Formula & Space group & System & Functional & Remark & in-plane (⊥ c) lattice thermal conductivity at 300 K [W/mK] & Phonon thermal conductivity parallel to the c-axis at T = 300 K [W/mK] \\
\hline
4H-SiC & P63mc & Li on Si's site, 4H polytype, quasi-cubic (k) Si site, charge -3, no free-carrier scattering, 1e20 defects/cm³ & r²SCAN + T-matrix and Boltzmann transport & this method missed its lab check on dopants that give free carriers; the defect's scattering is probably a little low & 294 & 250 \\